Calculated properties

Formula  Space group  Case  Functional  Remark  Result
W(001)/o-Hf0.5Zr0.5O2/W(001) capacitor with an excess of 6.0 O/nm²  -  Zr atom (bonded to 7 O at 2.06 to 2.28 Å; bonded to the added O; 2.7 Å into the orthorhombic Hf0.5Zr0.5O2 from the electrode's outer plane that the polarization points towards) at interstitial O (1.9 Å into the orthorhombic Hf0.5Zr0.5O2 from the electrode's outer plane that the polarization points towards) in a stack  PBEsol ΔSCF on r2SCAN geometries  atoms' shifts narrowly missed their lab check; one small model of the interface; the stack has a lower, rebuilt form; includes a wider rearrangement of the stack; without the defect, a final state screened by an electron from the metal, up to 1 eV under the poorly screened one; a final state screened by an electron from the metal, up to 1 eV under the poorly screened one  core-level Zr 3d binding-energy shift (relative to the same atom without the defect) -0.07 eV; initial-state part of the Zr 3d shift (relative to the same atom without the defect) -0.31 eV; final-state (screening) part of the Zr 3d shift (relative to the same atom without the defect) 0.24 eV
amorphous SiO2 with an orthorhombic Hf0.5Zr0.5O2(100) overlayer  -  Zr atom (bonded to 6 O at 2.09 to 2.44 Å and 1 Cl at 2.45 Å; bonded to the added Cl; 1.8 Å into the orthorhombic Hf0.5Zr0.5O2 from the interface) at an O vacancy with added Cl (charge -1; 0.6 Å into the orthorhombic Hf0.5Zr0.5O2 from the interface) in a stack  r2SCAN ΔSCF on HSE06 geometries  atoms' shifts narrowly missed their lab check; one small model of the interface; the alloy is an ordered stand-in  core-level Zr 3d binding-energy shift (relative to the mean line inside the orthorhombic Hf0.5Zr0.5O2 without the defect) -2.34 eV
beta-gallium oxide  -  Zr-on-Ga substitution next to a Li-on-Ga substitution, charge -1, on the Ga site with 6 O at 1.94 to 2.07 Å, atom: Zr with 6 O at 1.94 to 2.28 Å, part of the defect  HSE06 ΔSCF on r2SCAN geometries  such values missed their lab check, which had only other elements  core-level Zr 3d binding-energy shift (relative to Zr on Ga's site at charge +1) -1.14 eV
monoclinic zirconia  #14  Cl-on-O substitution next to a Ca-on-Zr substitution, charge -1, on the O site with 3 Zr at 2.05 to 2.16 Å, atom: Zr with 6 O at 2.07 to 2.21 Å and 1 Cl at 2.46 Å, 2.5 Å from the defect  r2SCAN ΔSCF  such values missed their lab check, which had only other elements  core-level Zr 3d binding-energy shift (relative to the perfect crystal) -0.22 eV; initial-state part of the Zr 3d shift (relative to the perfect crystal) -0.17 eV; final-state (screening) part of the Zr 3d shift (relative to the perfect crystal) -0.05 eV